amorphous indium-gallium oxide (2:1 In:Ga), Ga atom (bonded to 5 O; 3.81 Å from the defect) at an O vacancy holding one H (charge +1; as H on metal; the missing O was bonded to 4 In; nearest metals In at 2.0 Å, In at 2.2 Å, In at 2.3 Å, In at 2.6 Å and In at 3.6 Å) / r²SCAN (remark: such values missed their lab check; a learned potential made the glass; the sign means little, as η is near 1) / ⁷¹Ga quadrupolar coupling constant C_Q -7.0 MHz / asymmetry η_Q of the quadrupole coupling tensor 0.95
polar Pca2₁ Hf0.5Zr0.5O2 containing Lu on 6.25% of cation sites together with compensating O-site vacancies on 1.56% of O sites, (111)-oriented film at 0% epitaxial strain, biaxial, one Hf15Zr15Lu2O63 special quasirandom structure, uniform switching in which polar layers become spacers and vice versa / r2SCAN+rVV10 / volume per cation at the transition state 33.66 Å³ / calculated energy gap (at the transition state) 4.13 eV
InGaZnO4 (amorphous, low density, 4.75 g/cm³), O atom (bonded to 1 In and 2 Ga; 3.47 Å from the defect) at interstitial H (charge -1; as a hydroxyl; nearest metals In at 2.5 Å, Zn at 2.7 Å, Zn at 2.7 Å, In at 3.6 Å and Ga at 3.6 Å) / LAK on r2SCAN geometries (remark: such values missed their lab check; a learned potential made the glass; metals trap two of the electrons, and in HSE06 such forms are almost never as stable as charge +1) / ¹⁷O NMR quadrupolar coupling parameter C_Q 5.39 MHz
zinc-blende GaAs [F-43m], Pd on Ga's site, in its lowest form at each charge / DD-r2SCAN (remark: the spin is unsure) / defect relaxation volume in charge state -1 at E_F = E_VBM 0.4 Å³ / V_rel (q = -1, E_F = CBM) -17.9 Å³ / lower bound over defect orientations of the formation energy change per unit tensile biaxial strain in the (001) plane, charge -1, Fermi level at VBM -40 meV/% / maximum dE_f/dε over defect orientations for biaxial tensile strain in the (001) plane, q = -1, E_F at the VBM 17 meV/% / lowest slope of formation energy vs. tensile strain among defect orientations, uniaxial stress along [110], charge -1, Fermi level at the valence band maximum -61 meV/% / strain coefficient of the formation energy (tension positive) for uniaxial loading along [110] with free lateral relaxation, most positive over orientations, charge -1, Fermi level at E_V 21 meV/%
pristine Ir(111), Cl atom (in Cl3W; bonded to W, and to Ir of the surface; one of 2 alike) of the adsorbed product of the step WCl4* → WCl3* + Cl* (earlier: WCl5 dissociates at its bond to Cl), surface coverage 0.98 nm⁻² / r2SCAN+rVV10 (remark: the product may have lower forms) / internuclear distance of the chlorine-tungsten bond 2.38 Å / d(Cl–Ir_surf) 2.40 Å / height h above the top non-H atom of the adsorbate-free slab 2.5 Å
tetragonal GeO2, Sc-on-Ge substitution (ScGe), charge 0, spin 1/2, about Cs symmetry, nucleus: Ge with 6 O at 1.88 to 1.91 Å, 4.32 Å from the atom with the most spin, mean of 2 alike / HSE (remark: the isotropic part lacks core polarization) / smallest-magnitude principal value of the ⁷³Ge hyperfine tensor 1.23 MHz / germanium-73 hyperfine tensor eigenvalue with the middle absolute value 1.46 MHz / largest-magnitude principal value of the ⁷³Ge hyperfine tensor 1.47 MHz
aqueous conversion of [Cd(C10H12N2O8)(H2O)]²⁻ (distorted pentagonal bipyramidal, singlet, ligand bound by 2 amine N and 4 carboxyl O) to [Cd(C10H12N2O8)]²⁻ (octahedral, singlet, ligand bound by 2 amine N and 4 carboxyl O), balanced by liquid water; ligand, in any protonation state: ethylenediaminetetraacetate / r2SCAN-D4/SMD//B3LYP-D4 with no outer waters (remark: not checked against measurements) / standard Gibbs free energy change at 25 °C 4.5 kJ/mol
amorphous gallium-zinc oxide (1:5 Ga:Zn), Zn atom (bonded to 4 O at 1.94 to 2.04 Å), sample 4, generated by quenching, no defect introduced / r²SCAN (remark: such values missed their lab check; a learned potential made the glass) / ⁶⁷Zn C_Q 23.9 MHz / asymmetry η_Q of the quadrupole coupling tensor 0.67
rhombohedral LaAlO3 [R-3c], Mo on Al's site / HSE / luminescence band width at 300 K for capture of an electron by the defect with charge +2 0.73 eV
amorphous phase of In-Ga-Zn-O with 3:1:1 cation stoichiometry, O atom (bonded to 1 In and 2 Ga; 2.70 Å from the defect) at an O vacancy with one H 3.9 Å away (charge -1; as H on metal; the missing O was bonded to 2 In and 1 Zn; the metals nearest to the vacant site are Ga at 1.1 Å, Zn at 1.8 Å, Zn at 2.0 Å, In at 3.3 Å and Zn at 3.4 Å) / HSE06 on r2SCAN geometries (remark: such values missed their lab check; a learned potential made the glass; it may ionize in a larger cell; metals trap two of the electrons, and in HSE06 such forms are almost never as stable as charge +1) / ¹⁷O NMR quadrupolar coupling parameter C_Q 6.12 MHz
(100)-oriented Si0.5Ge0.5 with a 2×1 surface whose dimer atoms each carry one H, etch step (*Ge)(*Si)Ge(OH)2 + H2O(g) → (*Si)Ge(OH)3 + *GeH (H2O breaking the Ge-Ge back bond; once the site has reacted with 1 H2O), at the Ge (initially O 1.79/1.80 Å, Si 2.40 Å, Ge 2.44 Å) where the 2.44 Å bond breaks, 1.22 nm² cell area / HSE06-D3(BJ)//r2SCAN+rVV10 (remark: r2SCAN+rVV10 missed its lab check on barriers; one random arrangement of the alloy) / forward barrier from the adsorbed state 1.78 eV / energy of the transition state with respect to the infinitely separated reactants 1.31 eV / reverse barrier 0.93 eV
AlH2(Me-amd) adsorbed on the Co(0001) surface, Me-amd: N,N'-dimethylacetamidinate / detailed balance with unit sticking on r2SCAN+rVV10//rev-vdW-DF2 (remark: the same calculation in rev-vdW-DF2 missed its lab check on binding energies) / log₁₀ of the desorption rate coefficient in s⁻¹ at 200 °C -6.2 / log₁₀ of the desorption rate coefficient in s⁻¹ at 300 °C -1.7 / log₁₀ of the desorption rate coefficient in s⁻¹ at 400 °C 1.4